Calculated properties

[PBEsol on r2SCAN geometries] PbTe (Fm-3m), coherent (111) twin boundary with anions at the boundary plane (remark: not checked against measurements): fault energy = 69.2 mJ/m²